DFT results

Compound, Symmetry, Case, Theory, Remark, Result, lab value
AsH3 bound to a mixed Si–Ge dimer on the silicon (100) surface at an applied strain of +3%, -, -, PySCF (PBE-D3), -, Eb (intact molecule) 0.738 eV; energy barrier for H migration 0.321 eV; binding energy of the dissociated state 2.26 eV; energy released on dissociation 1.52 eV, -
Sr3Ga3TaSi2O14, P321, -, r²SCAN, -, ρ 5.11 g/cc; E_compound − E_competing phases -19 meV/atom; cohesion energy 6.01 eV/atom, "density = 5.12 g/cm³ (langasite type, single crystal, 298 K)"
Cu3Au-type TiIr3 (221) surface, -, -, r²SCAN, -, surface energy per unit area 3.0 J/m^2, -
AgMg2InTe4, "Pmn21, No. 31", -, r²SCAN, -, ρ 4.77 g/cc; E_compound − E_competing phases 11 meV/atom; cohesion energy 2.93 eV/atom, -
AuThNTe, "P4/nmm, No. 129", -, r2SCAN+rVV10, -, formation energy per atom -1.2 eV/atom, -
CsCd, "R-3m, No. 166", -, optB86b-vdW, -, formation energy per atom -0.1 eV/atom, -
Cu4AuSc5O10, P-1, -, HSE06, -, formation energy per atom -2.5 eV/atom, -
"GaSe, doped with 10^16.6 cm⁻³ Cd and 10^16 cm⁻³ O, grown at 575 °C with anion share 1", -, -, VASP (PBEsol with hybrid band edges), -, log10 of the hole concentration in cm⁻³ 16.08; log10(compensating charge concentration [cm^-3]) 15.55; base-10 logarithm of the equilibrium solubility in cm⁻³ 16.38; dopant supersaturation 0.0722 eV, -
Mg3Pd2Pt, Cmmm, -, r²SCAN, -, ρ 8.54 g/cc; E_compound − E_competing phases 6 meV/atom; cohesion energy 3.95 eV/atom; density of states at the Fermi energy 0.28 per eV per atom, -
GdCoGe, "Pnma, No. 62", -, r²SCAN, -, cell volume per atom 18 Å3/atom, -
ThNi, Cmcm, -, r2SCAN+rVV10, -, magnetic moment per atom 0.1 μB per atom, -
DyNiAl, P-62m, (11-21) surface, "PET-MAD, on a structure that it relaxed and DFT didn't", -, N adsorption energy from a machine-learned potential (structure relaxed with the same potential) -1.56 eV, -
"MgO: MgO with 2 B and 1 H added, and 2 Mg removed, in charge state +1, structure 1b59aa", -, -, our DFT code (PBEsol), -, E_rel (start = 0) -2.68 eV, -
Cl–Si–Si(O)–Cl dimers at −1% strain, -, -, PBE, -, strain plus steric repulsion energy 1.12 eV per dimer; ionization energy 5.63 eV, -
"GaSb with 40% AlSb, doped with 10^19.5 cm⁻³ Be, grown at 450 °C with anion share 0.85 and 10^−3 bar of hydrogen, annealed at 350 °C", -, -, our DFT code (r2SCAN), -, log10 of the hole concentration in cm⁻³ 19.50; log10(compensating charge concentration [cm^-3]) 12.74; base-10 logarithm of the equilibrium solubility in cm⁻³ 20.15; dopant supersaturation -0.248 eV, -
"silicon (dopant: aluminum, concentration: 10^20.2 atoms/cm³, growth temperature: 650 °C)", -, -, VASP (PBEsol with hybrid band edges), "in holes, at the solubility limit", base-10 logarithm of the doping limit per cm³ 17.92, -
ZnPtV2O8, "Pmma, No. 51", nitrogen replacing oxygen, r²SCAN, -, room-temperature linewidth of the acceptor emission band 0.48 eV; Huang–Rhys parameter S of the defect center 5.5, -
rock-salt ScP, Fm-3m, -, r2SCAN+rVV10, -, magnetic moment per atom 0.0 μB per atom, -
Tl3TaTe4, I-43m, -, HSE06, -, calculated band gap Eg 1.9 eV, -
KAu3Sn3 (011) surface, "Pmmn, No. 59", -, r²SCAN, -, work function Φ 3.1 eV, -
Tl2Cu2SiS4 (010) surface, "Ccce, No. 68", -, r2SCAN+rVV10, -, semilocal ionization energy 3.70 eV; χ (semilocal DFT) 2.65 eV, -
CeIr2B2, "I4/mmm, No. 139", -, LDA, -, formation energy per atom -0.6 eV/atom, -
"GaN: the GaN(10−10) surface with 4 Mg added and 3 Ga removed, structure e5631e", -, -, our DFT code (PBEsol), -, E_rel (start = 0) -0.75 eV, -
fluorite-type PbO2, -, -, r2SCAN+rVV10, -, ρ 10.67 g/cc; E_compound − E_competing phases 103 meV/atom; cohesion energy 3.86 eV/atom; density of states at the Fermi energy 0.12 per eV per atom, "PbO2 (P42/mnm): cohesive energy = 970.7 kJ/mol (standard enthalpy of atomisation at 298 K); PbO2 (plattnerite (tetragonal), P42/mnm): density = 9.4 g/cm³"